Computed values

PBEsol+DMFT predicts that Fe5Co2Sn (I4/mmm) has a largest lasting moment of a d shell in the paramagnet of 2.317 μB and a largest instantaneous moment of a d shell of 2.594 μB.
PBEsol+DMFT gives C10H8Br2Cl2N2Pd (P-1) a largest lasting moment of a d shell in the paramagnet of 0.020 μB and a largest instantaneous moment of a d shell of 0.823 μB.
PBEsol+DMFT gives the ruthenium nickel silicide Ru5NiSi6 (C2/m, monoclinic) a largest lasting moment of a d shell in the paramagnet of 0.132 μB, a largest instantaneous moment of a d shell of 1.405 μB and a mass enhancement of the quasiparticles of 1.150.
PBEsol+DMFT predicts that CrNi2Sn intermetallic (Pm-3m, cubic) (remark: not the ground state) has a largest lasting moment of a d shell in the paramagnet of 3.386 μB and a largest instantaneous moment of a d shell of 3.649 μB.
PBEsol+DMFT gives V5S4Se6 (P3m1) (-3.6% uniaxial strain along [1-100]) a largest lasting moment of a d shell in the paramagnet of 0.461 μB, a largest instantaneous moment of a d shell of 1.881 μB and a mass enhancement of the quasiparticles of 1.431.
PBEsol+DMFT gives Fe4Pd3Ni intermetallic (I4/mmm, tetragonal) a largest lasting moment of a d shell in the paramagnet of 2.589 μB and a largest instantaneous moment of a d shell of 2.795 μB.
PBEsol+DMFT predicts that MnPt6In (P4/mmm) (+5.4% shear strain between [110] and [001]) has a largest lasting moment of a d shell in the paramagnet of 3.932 μB and a largest instantaneous moment of a d shell of 4.039 μB.
PBEsol+DMFT gives H3OV (Aem2, orthorhombic) a largest lasting moment of a d shell in the paramagnet of 1.696 μB, a largest instantaneous moment of a d shell of 2.180 μB and a mass enhancement of the quasiparticles of 4.117.